Simulation summary

- an As dangling bond (backed by one As, one Ga and one In) with added H near the interface of Al2O3 on As-terminated In0.5Ga0.5As(001), 0.9 Å into the In0.5Ga0.5As from interface 1, the upper As-terminated (001) face of In0.5Ga0.5As against Al2O3: r2SCAN (remark: one site in one model; one charge is only metastable; a lower structure may be missing; the defect moves or rebonds away from this site; the same calculation in HSE06 missed its lab check) 0/-1 trap level above the In0.5Ga0.5As valence band edge 0.84 eV
- monoclinic (P21/c) ZrO2 with La on 6.25% of the cation sites and Nb on 6.25% of the cation sites, clamped to the polar phase's (001) plane at +2% biaxial strain, in its own lowest orientation, one quasi-random Zr28La2Nb2O64 cell: r2SCAN (remark: not checked against measurements) smallest pseudocubic lattice constant 5.191 Å, b_pc (a_pc ≤ b_pc ≤ c_pc) 5.211 Å, longest pseudocubic axis 5.418 Å
- Hf(MeCp)2Me(OMe) adsorbed on hydroxylated α-Al2O3(0001), with 15.3 bridging OH per nm², intact molecule, surface coverage 0.73 nm^-2: rev-vdW-DF2//r2SCAN+rVV10 (remark: not checked against measurements) adsorption energy (negative if bound) -0.88 eV
- diamond cubic Si (space group Fd-3m), In on Si's site next to interstitial O, charge 0, spin 1/2, about Cs symmetry, nucleus: Si with 3 Si at 2.32 to 2.35 Å and 1 In at 2.53 Å, 3.79 Å from the atom with the most spin: r2SCAN on HSE06 geometries net unpaired spin inside the atomic Voronoi polyhedron 0.122 electrons